Simulation summary

At the DFT-PBEsol level, NbTa2N3 in P-62c shows a c33 of 687.0 GPa and a c44 of 196.7 GPa.

At the DFT-PBE level, the (10-10) surface of Ga5AlN6 in P31m (4.8 Å film) shows a conduction band minimum below the vacuum level of 4.24 eV.

At the DFT-r2SCAN level, GaAl5As5P in Cm (remark: doubtful: it includes the strain energy of another functional's geometry) shows a mixing enthalpy with respect to C2/m GaAl5As6 and C2/m GaAl5P6 of 1.714 meV atom⁻¹.

At the MACE-MPA-0 (machine-learned potential) level, Cd2GeSiO6 in R3 shows a bulk modulus B of 152 GPa.

According to PET-OMAD-S (machine-learned potential), Mo2HfSi6 in C222 has a volume of 14.0 Å³/atom.

At the DFT-PBE level, ordered Ta0.5Nb0.5P in Imm2 shows a Hill-averaged shear modulus GH of 113.3 GPa, a Hill-averaged Young's modulus of 285.4 GPa, a Poisson's ratio (Hill) of 0.259, a longitudinal sound velocity vl (polycrystalline) of 6.310 km/s, a vt (polycrystal) of 3.599 km/s and a θD from the mean sound velocity of 473.2 K.

According to DFT-PBEsol, ordered Hg0.5Zn0.5Se(11-20) in R3m (8.3 Å thick film) has a conduction band minimum below the vacuum level of 4.49 eV.

According to HSE03, GaSc3O6 in R3 has a computed VBM–CBM gap of 5.90 eV.

According to DFT-PBEsol, Pt2TaSc(010) in Amm2 (5.8 Å thick film) has an average distance from each atom to its closest neighbor of 2.615 Å, a distance between the top and bottom atomic planes of the slab of 4.616 Å and a min. internuclear distance of 2.557 Å.

According to LDA (VWN), SnAgAu2(001) in Cmcm (12.3 Å thick film) (remark: doubtful: it includes the strain energy of another functional's geometry) has a surface energy σ of 0.78 J m⁻².

At the DFT-PBE level, W substituting for Nb in TaNbCN in Pmm2 (1 in 8) shows a density of states N(E) averaged over approximately EF ± 0.4 eV of 0.486 states/eV per atom.

According to MACE-MPA-0 (machine-learned potential), ordered Mg0.5Zn0.5O(010) in Cmmm (11.6 Å thick film) has a surface energy σ of 2.91 J m⁻².